First-principles data

- Hf2S(10-12)/CuAlSe2(110) interface: r2SCAN+rVV10 with HSE06 band edges (remark: this method failed a lab check: a barrier's change between two metals on one substrate) electron barrier 0.75 eV, hole barrier 1.56 eV